At the MACE-MPA-0 (machine-learned potential) level, RbLi4La (P6/mmm, hexagonal) (uniaxial ε_[0001] = -3%, ε⊥ = 0) (remark: doubtful: it relaxed to a cell whose proportions differ from the given one's by over 8%; without LO-TO splitting) shows a highest Γ-point phonon frequency of 265 cm-1.
According to DFT (PBE), Pb2HfTiO6 (Pmm2, orthorhombic) (remark: without LO-TO splitting) has a highest Γ-point phonon frequency of 702 cm-1.